DFT results

ωB97X-D3(BJ) gives the reactant complex of the gas-phase protolysis Rh(MeCp)(chd) + HCOOH → Rh(HCOO)(chd) + MeCpH (singlet; MeCpH: 1-methylcyclopentadiene, chd: 1,3-cyclohexadiene) a d(Rh–C) for the bond broken by the reaction of 2.20 Å, a Mayer bond order of the reaction's scissile Rh–C bond of 1.88, a d(H–O) for the bond broken by the reaction of 0.99 Å, a Mayer bond order of the reaction's scissile H–O bond of 0.90, a Rh–O separation for the bond created by the reaction of 3.50 Å and a Mayer bond order (MBO) of the Rh–O bond created during the reaction of 0.00.
ωB97X-D3(BJ) gives the reactant complex of the gas-phase protolysis Rh(C2H4)2Cp + HBr → Rh(C2H4)2Br + CpH (singlet spin state) a d(Rh–C) for the bond broken by the reaction of 2.21 Å, a Mayer bond order of the reaction's scissile Rh–C bond of 1.91, a d(H–Br) for the bond broken by the reaction of 1.45 Å, a Mayer bond order of the reaction's scissile H–Br bond of 0.88, a Rh–Br separation for the bond created by the reaction of 3.90 Å and a Mayer bond order (MBO) of the Rh–Br bond created during the reaction of 0.05.
ωB97X-D3(BJ) gives the transition state of the gas-phase ligand exchange Rh(EtCp)(chd) + AlCl3 → Rh(chd)Cl + Al(EtCp)Cl2 (singlet path, step 1 of 2; chd: 1,3-cyclohexadiene) a d(Rh–C) for the bond broken by the reaction of 2.19 Å, a Mayer bond order of the reaction's scissile Rh–C bond of 1.21, a d(Al–Cl) for the bond broken by the reaction of 2.16 Å, a Mayer bond order of the reaction's scissile Al–Cl bond of 0.91, a Rh–Cl separation for the bond created by the reaction of 2.81 Å and a Mayer bond order (MBO) of the Rh–Cl bond created during the reaction of 0.24.
ωB97X-D3(BJ) predicts that the transition state of the gas-phase protolysis Rh(EtCp)(chd) + PH3 → Rh(PH2)(chd) + EtCpH (singlet path; EtCpH: 1-ethylcyclopentadiene, chd: 1,3-cyclohexadiene) has a length of the breaking Rh–C bond of 2.26 Å, a Mayer bond order (MBO) of the Rh–C bond being broken of 0.75, a length of the breaking H–P bond of 1.71 Å, a Mayer bond order (MBO) of the H–P bond being broken of 0.46, a forming Rh–P bond length of 2.26 Å and a Mayer bond order of the incipient Rh···P bond of 0.84.
ωB97X-D3(BJ) predicts that the gas-phase protonolysis of CpRh(butadiene) by PH₃, giving Rh(CH₂CHCHCH₂)(PH₂) and CpH has a distance between the Rh and C atoms of the reacting bond in the first reactant of 2.20 Å, a Rh-C Mayer BO (reacting bond, reactant 1) of 1.89, a Hirshfeld charge of Rh in the first reactant of 0.34 e, a H–P bond length (reacting bond, second reactant) of 1.42 Å and a Mayer bond order of the second reactant's reacting hydrogen–phosphorus bond of 0.98.
ωB97X-D3(BJ) gives the product complex of the gas-phase protolysis Rh(EtCp)(CO)2 + HCl → RhCl(CO)2 + EtCpH (singlet; EtCpH: 1-ethylcyclopentadiene) a d(Rh–C) for the bond broken by the reaction of 2.31 Å, a Mayer bond order of the reaction's scissile Rh–C bond of 0.72, a d(H–Cl) for the bond broken by the reaction of 4.99 Å, a Mayer bond order of the reaction's scissile H–Cl bond of 0.00, a Rh–Cl separation for the bond created by the reaction of 2.32 Å and a Mayer bond order (MBO) of the Rh–Cl bond created during the reaction of 0.73.